Calculated properties

r2SCAN0 predicts that ordered Cd₀.₅Hg₀.₂₅Zn₀.₂₅S (Cm) has a calculated band gap of 2.57 eV.
PBEsol+DMFT gives Pd₄Ni₄Pt (I4/mmm) a calculated band gap of 0.00 eV.
DD-RSH-CAM gives C12H28NiP2Se4 (P21/c) a calculated band gap of 5.75 eV.
DFT-PBEsol gives InGa₆N₇ (R3) a calculated band gap of 1.28 eV.